{"formula": "CaRh2As2", "sg": "I4/mmm, no. 139", "xc": "r2SCAN meta-GGA", "density [g/cm³]": 7.28, "energy above competing phases [meV/atom]": 38, "cohesive energy [eV/atom]": 4.58, "states at Fermi level [per eV per atom]": 0.51}
{"formula": "CuBe2BS4", "sg": "I-4, no. 82", "case": "compare: mixture", "xc": "DFT-LDA", "volume in LDA [Å³ per atom]": 13.67, "formation energy in LDA [eV per atom]": -0.766}
{"formula": "Th2S", "sg": "R-3m, no. 166", "xc": "r2SCAN meta-GGA", "calculated band gap [eV]": 0.00}
{"formula": "Y(OH)2Br", "sg": "P2_1/m, no. 11", "xc": "HSE06 hybrid DFT", "calculated least direct gap [eV]": 5.15}
{"formula": "YScSb2", "sg": "P4/mmm, no. 123", "xc": "r2SCAN meta-GGA", "phonon-limited resistivity at 300 K [μΩ cm]": 25.3}
{"formula": "Mn2PdH", "sg": "I-4m2", "xc": "r2SCAN meta-GGA", "spin polarisation of the current [%]": 32, "lowest plasma frequency of any direction [eV]": 4.31, "highest plasma frequency of any direction [eV]": 4.63, "resistivity times mean free path [10⁻¹⁶ Ω m²]": 14.5, "resistivity times mean free path, along the best axis [10⁻¹⁶ Ω m²]": 12.2, "resistivity times mean free path, along the worst axis [10⁻¹⁶ Ω m²]": 16.0}
{"formula": "NaCaPd2H4", "sg": "P4/mmm", "xc": "phonons alone in r2SCAN, at 300 K", "mean free path of electrons at 300 K in r2SCAN [nm]": 28.6}
{"formula": "Li2ZrS3", "sg": "Immm, no. 71", "xc": "HSE06 hybrid DFT", "calculated band gap [eV]": 1.79}
{"formula": "NaCdP", "sg": "P6_3/mmc, no. 194", "xc": "r2SCAN+rVV10", "hole mass in the heaviest direction [mₑ]": 2.86, "holes' distance to the next band at their edge [eV]": 0.00, "electrons' least distance to the next band, among the states near their edge [eV]": 0.23, "holes' least distance to the next band, among the states near their edge [eV]": 0.00, "mean mass of the heavier carrier [mₑ]": 0.40, "contrast between the electrons' and the holes' directions": 2.8}
{"formula": "olivine-type Mg2SiS4", "xc": "r2SCAN meta-GGA", "formation energy [eV/atom]": -1.33}
{"formula": "ScOs", "sg": "Pm-3m, no. 221", "xc": "r2SCAN meta-GGA", "formation energy [eV/atom]": -0.35}
{"formula": "LiCrHf2N4", "sg": "I-4m2, no. 119", "xc": "r2SCAN meta-GGA", "formation energy [eV/atom]": -1.45}
{"formula": "CuHgAlCl6", "sg": "C2, no. 5", "xc": "r2SCAN+D4", "net magnetic moment [μB/atom]": 0.00}
{"formula": "LuGaGeO5", "sg": "Pbam, no. 55", "xc": "r2SCAN meta-GGA", "density-of-states mass of the electrons [mₑ]": 0.33, "electron mass in the lightest direction [mₑ]": 0.31, "electron mass in the heaviest direction [mₑ]": 0.38, "electrons' distance to the next band at their edge [eV]": 1.78, "density-of-states mass of the holes [mₑ]": 5.58, "hole mass in the lightest direction [mₑ]": 2.30}
{"formula": "Sb2As2Se5I2", "sg": "C2, no. 5", "xc": "r2SCAN+rVV10", "formation energy [eV/atom]": -0.19}
{"formula": "SnBiAsTe", "sg": "P-3m1, no. 164", "xc": "r2SCAN with spin-orbit coupling", "inversion energy by r2SCAN (negative if inverted) [eV]": -0.09}